Computed values

With optB88-vdW//r2SCAN+rVV10, we obtain for the reaction Mo(MeCp)(CO)2(NO) → O* + C8H7MoNO2* (Mo(MeCp)(CO)2(NO) = dicarbonyl(methylcyclopentadienyl)(nitrosyl)molybdenum) at a full inhibitor layer of aniline (bound by aniline → C6H6N* + ½ H2; 2.7 per nm²) on clean tungsten (110) surface (1.48 nm² periodic slab model) (remark: not checked against measurements; a product has no bond to the surface, and might desorb) an E(adsorbed products) − E(separated reactants) of -2.64 eV. Calculations on the reaction C4H11O3Si* + H* → Si(nBu)(OH)3 at a full inhibitor layer of butyltrihydroxysilane (bound by Si(nBu)(OH)3 + OH* → SiC4H11O3* + H2O; 4.2 per nm²) on amorphous HfO2 with 6.7 OH per nm² (1.19 nm² cell) with r2SCAN+rVV10 (remark: one patch of a glass that a learned potential made; the reference surface relaxed to a lower form) yield a dTS(H–O) of the bond formed in the reaction of 1.11 Å, a dTS(O–H) of the bond cleaved in the reaction of 1.39 Å, a shorter of the two scissile oxygen–hafnium bond distances at the transition state of 2.21 Å, an oxygen–hafnium distance in the transition state for the longer of the two such bonds broken in the reaction of 2.31 Å, a lower bound for the imaginary normal-mode frequency of the first-order saddle point of 591 cm-1 and a ZPE correction to the barrier of -0.14 eV. With optB88-vdW//r2SCAN+rVV10, we obtain for the reaction O-H* + Y(MeCp)3 → O-Y(MeCp)2* + MeCpH (Y(MeCp)3 = tris(methylcyclopentadienyl)yttrium) on non-crystalline SiO2 with 4.1 surface OH groups per square nanometer (1.45 nm² periodic slab model) (remark: not checked against measurements; one patch of a glass that a learned potential made; the slab has a lower form) an E(adsorbed products) − E(separated reactants) of -2.06 eV, a reaction energy including product desorption, relative to the separated reactants of -1.02 eV, a ΔE_rxn (separated reactants → separated products, surface annealed) of -1.59 eV and an energy cost of desorbing the volatile by-product of 1.04 eV. Calculations on the reaction Mo(cht)(CO)3 → Mo(cht)(CO)2* + CO* (Mo(cht)(CO)3 = tricarbonyl(cycloheptatriene)molybdenum) at a full inhibitor layer of aniline (bound by aniline → C6H6N* + ½ H2; 4.5 per nm²) on bare TiN(100) slab (at a gas pressure of 10 Pa, in a 1.78 nm² simulation cell) with transition-state theory on r2SCAN+rVV10 (remark: not checked against measurements; from a constrained structure, not a true saddle; the inhibitors move aside, over an unknown barrier; with estimated vibrations) yield a log10 of the frequency factor for reaction of the adsorbed molecule in s⁻¹ at 250 °C of 10.8 and a common logarithm of the forward reaction rate coefficient (per second, from the adsorbed state) at 250 °C of -34.6. Calculations on Co(CO)3(NO) adsorbed on clean ruthenium (0001) surface (1.01 nm² periodic slab model) with RPBE//r2SCAN+rVV10 (remark: not checked against measurements) yield a molecular E_ads, negative for exothermic adsorption of -1.41 eV.